r2SCAN meta-GGA gives orthorhombic Ac1 Mn1 N2 (No. 64) (remark: the crystal is unstable) an energy cost of N2 loss of 2.92 eV per molecule. r2SCAN meta-GGA predicts that monoclinic N3 P1 Zn2 (No. 9) (species: N2, start: crystal) (remark: the crystal is unstable) has an energy cost of N2 loss of 1.61 eV per molecule.